* SnSi3O8 in Immm, Al substituting for Si (6-fold site), 1 in 12: PBE substitution energy E_sub 0.40 eV